Calculated properties

Compound  Space group  Theory  Valence-band spin splitting [meV]  Linear spin-splitting coefficient for holes [eV Å]  Conduction-band spin splitting [meV]  Linear spin-splitting coefficient of the conduction band [eV Å]
Rb2Cu2ThSe4  C2/m  r²SCAN + spin-orbit coupling  0.00  0.00  0.00  0.00